First-principles data

Within HSE06+D3(BJ), InSbO3 [R-3] is found to have a calculated band-gap energy of 4.2 eV.
Within hybrid DFT (HSE06), the (10-10) surface plane of CaNi2Ga [P63/mmc, no. 194] (3.5 Å slab) is found to have a calculated band-gap energy of 0.0 eV.
The (10-10) surface of Ga2AlAs3 [P31m] (6.0 Å film) was studied in hybrid DFT (HSE06), where its calculated band-gap energy equals 1.5 eV.
The (100) surface plane of AgCd2AlS4 [I-42m, no. 121] (5.7 Å slab) was studied in HSE03, where its calculated band-gap energy equals 2.3 eV.